Computed values

Task: estimate the r2SCAN+rVV10 result for monolayer GaSe on Au(110).
Answer: unrelaxed work of separation 0.596 J/m², spacing 2.60 Å, work function of the contact 5.007 eV and change of vacuum level on adding the sheet -0.863 eV

Q: What does dielectric-dependent PBE0 give for the a-Si$_{3}$N$_{4}$/Ge interface (remark: a learned potential made the glass; this method failed its lab check)?
A: The calculated insulator gap is 4.655 eV.

Q: What does HSE06 + SOC give for the Ga$_{0.4375}$Al$_{0.5625}$N/GaN heterojunction, strained to GaN (0001)?
A: The electron barrier from the first layer into the second is -0.648 eV, the calculated first layer's gap is 4.217 eV and the calculated second layer's gap is 3.223 eV.

Q: What does r2SCAN with HSE06 band edges give for largely disordered IrY in contact with a-HfO$_{2}$ (remark: a learned potential made the glass; doubtful)?
A: The hole barrier is 4.288 eV.

Task: estimate the HSE06 + SOC result for the GaAs/Ga$_{0.875}$Al$_{0.125}$As heterojunction, strained to GaAs (001).
Answer: electron barrier from the first layer into the second 0.061 eV, hole barrier from the first layer into the second 0.073 eV, calculated first layer's gap 1.304 eV and calculated second layer's gap 1.439 eV

Task: estimate the DFT-r2SCAN result for the a-Mg$_{0.7}$Al$_{0.3}$O$_{1.15}$/Ge interface (remark: a learned potential made the glass; this method failed its lab check).
Answer: insulator density 2.891 g/cm³ and insulator's optical permittivity 2.761

Task: estimate the HSE06 + SOC result for the Hg$_{0.0625}$Zn$_{0.0625}$Mg$_{0.875}$S/Zn$_{0.9375}$Cd$_{0.0625}$S$_{0.6875}$Te$_{0.3125}$ heterojunction, strained to GaAs (001).
Answer: electron barrier from the first layer into the second -0.107 eV, hole barrier from the first layer into the second -1.643 eV, calculated first layer's gap 3.757 eV and calculated second layer's gap 2.007 eV

Task: estimate the r2SCAN+rVV10 with HSE06 band edges result for a hexagonal NbAu$_{2}$(10-10) contact to orthorhombic GdAlO$_{3}$(110) (remark: this method failed a lab check: a barrier's change between two metals on one substrate; 4f levels left out).
Answer: electron barrier 2.38 eV and hole barrier 4.46 eV